Simulation summary

Formula	Symmetry	System	Theory	Result	lab value
triclinic Mg2Zn2Si3As6S	No. 1	-	r2SCANh	high-frequency dielectric constant 8.23; frequency of the lowest Γ-point optical mode 86 1/cm; frequency of the highest optical mode at the Γ point (LO–TO splitting included) 422 1/cm	-
triclinic yttrium actinium beryllium oxide (YAc3Be4O10)	No. 1	-	r2SCAN, of the electrons alone, at long wavelengths	birefringence 0.040; refractive index 1.995	-
rhombohedral sodium lanthanum antimonide (Na6LaSb3)	No. 166	-	Boltzmann equation in r2SCAN	Wigner coherence term as a fraction of the total lattice thermal conductivity at 300 K (r2SCAN, Boltzmann transport) 50.00 %; κ_ph anisotropy ratio (max/min, 300 K, r2SCAN-BTE) 1.30; lowest principal lattice thermal conductivity at 300 K from the phonon Boltzmann equation with r2SCAN force constants 0.62 W m⁻¹ K⁻¹; mean relative phonon linewidth at 300 K (BTE, r2SCAN) 7.50 %; average lattice thermal conductivity at 300 K from the Boltzmann transport equation with r2SCAN 0.75 W m⁻¹ K⁻¹	-
trigonal potassium thallium oxide (KTl5O3)	No. 157	-	HSE06 hybrid DFT	HSE06 hole DOS mass 2.53 m0; m*_DOS,e (HSE06) 0.30 m0; HSE06 hole complexity factor 7.4; HSE06 hole effective mass along the lightest direction 0.43 m0; largest eigenvalue of the HSE06 hole effective mass tensor 0.91 m0; HSE06 minimum direct VB1–VB2 splitting near the VBM 0.12 eV	-
PdAs2	Pa-3	-	r2SCAN meta-GGA	r2SCAN resistivity of a square wire of width 8 nm at 300 K 109.7 uOhm cm	-
tetragonal CsSrBi intermetallic	No. 129	(001) facet	r2SCAN meta-GGA	ionization energy 2.39 eV	-
tetragonal Mn2FeCo2 intermetallic	No. 139	-	r2SCAN meta-GGA	bulk modulus 153 GPa	-
AlSi4C4N	P3m1	-	r2SCAN meta-GGA	shear modulus G 181 GPa; Young's modulus (Y) 428 GPa	-
hexagonal tungsten rhenium nitride (WRe2N)	No. 187	-	r2SCAN meta-GGA	ρ_calc 18.84 g/cm3; cohesion energy 6.94 eV per atom; electronic DOS g(E_F) 0.547 per eV per atom	-
La14Ti12O45	P-3	-	r2SCANh	calculated E_g^SOC 3.90 eV; ρ_calc 6.18 g/cm3; energy relative to competing phases 35 meV/atom	-
tetragonal lithium copper vanadium selenide (LiCu2VSe4)	No. 111	temperature: 300	Boltzmann equation in r2SCAN	average lattice thermal conductivity at 300 K (r2SCAN) 7 W m⁻¹ K⁻¹; lowest principal lattice thermal conductivity at 300 K from the phonon Boltzmann equation with r2SCAN force constants 4.35 W m⁻¹ K⁻¹; κ_ph anisotropy ratio (max/min, 300 K, r2SCAN-BTE) 1.91; mean relative phonon linewidth at 300 K (BTE, r2SCAN) 1.92 %; Wigner coherence term as a fraction of the total lattice thermal conductivity at 300 K (r2SCAN, Boltzmann transport) 0.85 %	-
tetragonal SrCa3Al2Ge2O12	No. 115	-	r2SCAN+rVV10	E_f -2.74 eV per atom	-
hexagonal Li4Cu3 intermetallic	No. 191	-	r2SCAN meta-GGA	magnetic moment 0.00 μ_B/atom	-
TiO2-II	-	-	r2SCAN meta-GGA	shear modulus G 94 GPa; Young's modulus (Y) 248 GPa	TiO2 (rutile, P42/mnm): shear modulus = 108.1 GPa (isotropic polycrystalline average), Young's modulus = 283 GPa (ceramic)
cubic Mg3Ga2SiO8	No. 212	-	r2SCAN meta-GGA	E_f -2.68 eV per atom	-
tetragonal Mg2AgIn intermetallic	No. 123	-	r2SCAN meta-GGA	calculated energy band gap 0.00 eV	-
CoNiBe2	P4/mmm	-	phonons alone in r2SCAN, at 300 K	r2SCAN electron mean free path at 300 K 15.7 nm	-
monoclinic yttrium tin selenide (Y3SnSe2)	No. 15	-	r2SCAN meta-GGA	magnetic moment 0.00 μ_B/atom	-
c-Zr3N4	No. 220	-	PBEsol, with the gap widened to HSE06's	high-frequency dielectric constant with the band gap corrected to the HSE06 value 10.7; static dielectric constant ε_0 with a scissor correction to the HSE06 gap 41.1	-
hexagonal InGe3Te	No. 186	-	r2SCAN+rVV10	shear modulus G 25 GPa; Young's modulus (Y) 61 GPa	-
cubic Pt7Cu intermetallic	No. 225	-	r2SCAN meta-GGA	magnetic moment 0.00 μ_B/atom	-
tetragonal CuBe2BS4	No. 82	-	HSEsol	calculated E_g^dir 2.95 eV; ρ_calc 3.27 g/cm3; energy relative to competing phases 40 meV/atom	-
cubic FeS2	-	-	TASK	calculated TASK band gap indirectness (E_dir − E_g) 0.08 eV	-
monoclinic BaSbI	No. 11	-	r2SCAN+rVV10	magnetic moment 0.00 μ_B/atom	-